Simulation summary

Within rVV10, phosphorus at the sulfur position (P_{S}) (site 1 of 4) in monoclinic Ga8TeSe3S4 (Pm) (1 out of 8) is found to have a substitution energy of 1.5 eV.
a tetragonal La2Sb(101) slab (P4/nmm) (slab thickness = 8.2 Å) was studied in r2SCAN+SOC (remark: doubtful: it includes the strain energy of another functional's geometry), where its surface energy per unit area equals 1.0 J m⁻².
Within DFT (PBEsol), Ge substituting for Al in PdNi4AlP (P4/mmm) (1 in 4) is found to have a D(E) averaged from about 0.4 eV below to about 0.4 eV above E_F of 0.348 states/eV per atom.
a trigonal Sc2YS3(10-10) slab (P-3m1) (slab thickness = 6.4 Å) was studied in hybrid DFT (HSE06), where its D(E) averaged from about 0.2 eV below to about 0.2 eV above E_F equals 0.567 states/eV per atom.